First-principles data

| compound | system | functional | remark | result |
|---|---|---|---|---|
| Al-substituted rutile TiO₂ (16-f.u. supercell, 2 Al_Ti, 1 oxygen vacancy) | lowest-energy arrangement considered, -2% biaxial epitaxial strain, (101) film, SG P1, axes as in ideal rutile | r2SCAN+rVV10 | not checked against measurements; the rutile cell can't hold a distortion that may lower it; for one orientation of the dopants | unit-cell edge length a 4.522 Å; cell parameter along the b axis 4.477 Å; lattice parameter c 2.956 Å; V_cell/Z 29.90 Å^3; maximum lattice angle deviation from 90° 1.8 ° |
| fluorinated m-HfO₂(1̄11) (18.3 F/nm²) | one impact of a neutral 15 eV Ar atom, incident along the normal, aimed at a point 0.1 Å from the highest Hf atom, on a line that passes 0.54 Å from F 1.8 Å above the top and 0.10 Å from Hf at the top, slab at 0 K, depths below the host's highest atom, negative above it | r2SCAN molecular dynamics | the total energy wasn't well conserved; one trajectory, not a mean | projectile kinetic energy E_k at time 1.3 fs 15.01 eV; projectile kinetic energy E_k at time 8.9 fs 14.87 eV; projectile kinetic energy E_k at time 16.7 fs 13.20 eV; projectile kinetic energy E_k at time 23.8 fs 7.54 eV; projectile kinetic energy E_k at time 28 fs 4.44 eV; projectile kinetic energy E_k at time 44.1 fs 2.80 eV |